| Crystal | Symmetry | Method | Remark | Energy relative to the Pmc21 structure [meV/atom] |
|---|---|---|---|---|
| ordered Mg0.5Zn0.5O | R-3m | r2SCAN | doubtful: it includes the strain energy of another functional's geometry | -0.28 |
| ordered In0.5Al0.5N | Pna2_1 | r2SCAN+rVV10 | doubtful: it includes the strain energy of another functional's geometry | -26.54 |